DFT results

formula; space group; functional; result
C17H14Cl2N2O2; P-1; r2SCAN+rVV10 shifted to the HSE06 gap; "refractive index at 589 nm (at 19° from a) 1.62; refractive index at 589 nm (at 18° from b) 2.23; refractive index at 589 nm (at 32° from c) 3.19"
CsLu2F8; Cmmm, orthorhombic; r2SCAN shifted to the HSE06 gap; "refractive index at 589 nm (along a) 1.51; refractive index at 589 nm (along b) 1.51; refractive index at 589 nm (along c) 1.72"
Gd4Te3Se4; C2/m, monoclinic; r2SCAN+rVV10 shifted to the HSE06 gap; "refractive index at 589 nm (along b) 3.06; refractive index at 589 nm (at 53° from c) 3.11; refractive index at 589 nm (at 37° from a) 3.43"
V4OF11; P1, triclinic; r2SCAN+U shifted to the HSE06 gap; "refractive index at 589 nm (at 49° from a) 1.68; refractive index at 589 nm (at 20° from c) 1.70; refractive index at 589 nm (at 40° from b) 2.04"
Li2Bi(CO3)(PO4); P2_1, monoclinic; r2SCAN shifted to the HSE06 gap + spin-orbit coupling; "refractive index at 589 nm (at 21° from a) 1.79; refractive index at 589 nm (along b) 1.82; refractive index at 589 nm (at 11° from c) 1.92"
CsRb2WCl8; P-1; r2SCAN+U+rVV10 shifted to the HSE06 gap; "refractive index at 589 nm (at 49° from c) 1.92; refractive index at 589 nm (at 52° from c) 2.00; refractive index at 589 nm (at 41° from a) 2.04"
Cs2NpBr5Cl; I4mm, tetragonal; r2SCAN+rVV10 shifted to the HSE06 gap; "refractive index at 589 nm (across c) 1.85; refractive index at 589 nm (along c) 1.83"
AgPd3Cl8; C2/m, monoclinic; r2SCAN+rVV10 shifted to the HSE06 gap; "refractive index at 589 nm (along b) 1.05; refractive index at 589 nm (at 22° from a) 1.72; refractive index at 589 nm (at 47° from c) 2.04"
C11H8Br2; P21; r2SCAN+rVV10 shifted to the HSE06 gap; "refractive index at 589 nm (at 28° from a) 1.66; refractive index at 589 nm (along b) 1.99; refractive index at 589 nm (at 18° from c) 2.50"
CsNbS6; Cc, monoclinic; r2SCAN+rVV10 shifted to the HSE06 gap; "refractive index at 589 nm (at 19° from a) 2.47; refractive index at 589 nm (along b) 2.55; refractive index at 589 nm (at 13° from c) 2.75"
hexagonal gadolinium indate; -; r2SCAN shifted to the HSE06 gap; "refractive index at 589 nm (across c) 2.02; refractive index at 589 nm (along c) 2.03"
Li2PaF7; C2/c, monoclinic; r2SCAN shifted to the HSE06 gap + spin-orbit coupling; "refractive index at 589 nm (along b) 1.58; refractive index at 589 nm (at 24° from a) 1.59; refractive index at 589 nm (at 54° from c) 1.59"
MgGaF5; P2_12_12_1, orthorhombic; r2SCAN shifted to the HSE06 gap; "refractive index at 589 nm (along a) 1.43; refractive index at 589 nm (along b) 1.44; refractive index at 589 nm (along c) 1.43"
Na2AgNdI6; R3; r2SCAN+rVV10 shifted to the HSE06 gap; "refractive index at 589 nm (across c) 2.10; refractive index at 589 nm (along c) 2.01"
Rb5PuO4; P-1, triclinic; r2SCAN+rVV10 shifted to the HSE06 gap; "refractive index at 589 nm (perpendicular to the ab plane) 0.82; refractive index at 589 nm (along b) 1.12; refractive index at 589 nm (along a) 1.32"
Sb2P5O16; Pc, monoclinic; r2SCAN shifted to the HSE06 gap; "refractive index at 589 nm (at 47° from c) 1.68; refractive index at 589 nm (at 26° from a) 1.80; refractive index at 589 nm (along b) 2.04"